First-principles data

## Ti2O3F (Imm2)
r²SCAN results
volume: 12.0 Å³/atom